Calculations on Mg on Si's site next to interstitial H in 4H-SiC [P63mc] (4H polytype, charge +1, spin 1, on the quasi-cubic site of Si, about Cs symmetry, nucleus: Si with 4 C at 1.85 to 1.88 Å, 1.85 Å from the atom with the most spin, mean of 2 alike) with DD-PBE0 on HSE06 geometries (remark: the isotropic part lacks core polarization) yield an isotropic ²⁹Si hyperfine coupling a of 11.8 MHz and an axial ²⁹Si hyperfine coupling b (A∥ = a + 2b) of 0.22 MHz. With PBEsol on HSE06 geometries, we obtain for a cadmium interstitial in silicon (charge +1, spin 1/2, about Td symmetry, nucleus: Si with 4 Si at 2.35 to 2.36 Å, 4.55 Å from the atom with the most spin, mean of 12 alike) (remark: this charge is never the stable one; probably depends on the cell's size; the isotropic part lacks core polarization) an isotropic ²⁹Si hyperfine coupling a of -1.19 MHz and an axial ²⁹Si hyperfine coupling b (A∥ = a + 2b) of -0.74 MHz. Calculations on a pair made of a substitutional boron impurity at the silicon site and a missing nitrogen atom in β-silicon nitride [No. 176] (charge +1, spin 1/2, on the N site with 3 Si at a mean 1.73 Å, about Cs symmetry, nucleus: Si with 3 N at 1.69 to 1.70 Å, with the most spin, mean of 2 alike) with DFT-HSE06 (remark: this charge is never the stable one; the isotropic part lacks core polarization) yield an isotropic ²⁹Si hyperfine coupling a of -214 MHz and an axial ²⁹Si hyperfine coupling b (A∥ = a + 2b) of -24.5 MHz. Calculations on a pair made of a substitutional zirconium impurity at the silicon site and a missing silicon atom in alpha-quartz silicon dioxide (charge -1, spin 1/2, about C1 symmetry, nucleus: Si with 4 O at 1.61 to 1.62 Å, 4.15 Å from the atom with the most spin) with DD-PBE0 on HSE06 geometries (remark: the isotropic part lacks core polarization) yield an isotropic ²⁹Si hyperfine coupling a of -0.42 MHz and an axial ²⁹Si hyperfine coupling b (A∥ = a + 2b) of -0.25 MHz. Calculations on a substitutional iron impurity at the silicon site in disilicon dinitride oxide [No. 36] (charge -2, spin 2, about C1 symmetry, nucleus: Si with 1 O at 1.64 Å and 3 N at 1.64 to 1.75 Å, 3.04 Å from the atom with the most spin) with r2SCAN on HSE06 geometries (remark: the isotropic part lacks core polarization) yield an isotropic ²⁹Si hyperfine coupling a of 2.73 MHz and an axial ²⁹Si hyperfine coupling b (A∥ = a + 2b) of -0.49 MHz.